{"formula": "GaAlBP3", "sg": "P3m1", "case": "neutral P vacancy (VP) (site 1 of 6), 48 atoms per supercell, pure elements as reference", "xc": "SevenNet-l3i5+D3(BJ) (machine-learned potential)", "defect formation energy [eV]": 2.85}
{"formula": "KNa2AsS4", "sg": "I-42m", "case": "neutral As vacancy (VAs), 32 atoms per supercell", "xc": "AM05", "net spin moment of the cell [μB]": 1, "largest spin moment on one atom [μB]": 0.108}
{"formula": "LiH2OCl", "sg": "Pmma", "case": "S substituting for Cl, 1 in 8", "xc": "DFT-PBEsol", "substitution energy [eV]": 3.24}
{"formula": "CaCu3SiGe3O12", "sg": "R-3", "xc": "DFT-r2SCAN", "volume [Å³/atom]": 9.1}
{"formula": "MgPd2Cu", "sg": "P4/mmm", "case": "neutral Pd vacancy (VPd), 32 atoms per supercell", "xc": "r2SCAN+SOC", "density of states within about 0.4 eV of the Fermi level [states/eV per atom]": 0.263}
{"formula": "MgZn2S2Te", "sg": "Imm2", "case": "(100) facet, 10.0 Å thin film", "xc": "PBEsol+D3(BJ)", "ionization energy [eV]": 5.24}
{"formula": "TaAuAg", "sg": "P4/nmm", "case": "(110) facet, 8.1 Å thin film", "xc": "DFT-HSE06", "density of states within about 0.2 eV of the Fermi level [states/eV per atom]": 0.532}
{"formula": "CoCu6", "sg": "R-3m", "case": "(0001) facet, 14.4 Å thin film", "xc": "DFT-PBEsol", "surface energy [J/m2]": 1.62}
{"formula": "Pd4SiP", "sg": "I41/amd", "xc": "optB88-vdW", "remark": "doubtful: it includes the strain energy of another functional's geometry", "energy of formation [eV/atom]": -0.40}
{"formula": "Pt3Te8", "sg": "R-3", "case": "(0001) facet, 10.8 Å thin film", "xc": "r2SCAN+SOC", "calculated band gap [eV]": 0.00}
{"formula": "VW", "sg": "Pm-3m", "xc": "r2SCAN+SOC", "density of states within about 0.4 eV of the Fermi level [states/eV per atom]": 0.883}
{"formula": "La3FeAu", "sg": "C2/m", "case": "(010) facet, 5.7 Å thin film", "xc": "HISS", "calculated band gap [eV]": 0.00}